Computed values

Crystal, Space group, Case, Method, Remark, Result
orthorhombic perovskite CsPbCl3, -, "Al_Pb, 25% Al", DSH, "doubtful: the k-mesh, or the interpolation on it, may be too coarse", computed largest eigenvalue gap in the neighborhood of the Fermi level 2.989 eV; net spin magnetic moment per cell 0.000 Bohr magnetons; largest local magnetic moment (spin contribution) 0.000 Bohr magnetons
CsNa2CuO2, I4/mmm, "V_Cs⁰, 30-atom cell", DFT-HSE06, -, computed largest eigenvalue gap in the neighborhood of the Fermi level 2.834 eV; computed gap between the highest occupied and lowest unoccupied levels 0.000 eV; net spin magnetic moment per cell 1 Bohr magnetons; largest local magnetic moment (spin contribution) 0.103 Bohr magnetons
Cd3ZnS3Te, Cm, -, r²SCAN+rVV10, -, computed largest eigenvalue gap in the neighborhood of the Fermi level 0.691 eV; computed gap between the highest occupied and lowest unoccupied levels 0.691 eV
O1-NiO2, P-3m1, -, HSE06+D3(BJ), -, computed largest eigenvalue gap in the neighborhood of the Fermi level 2.439 eV; computed gap between the highest occupied and lowest unoccupied levels 2.439 eV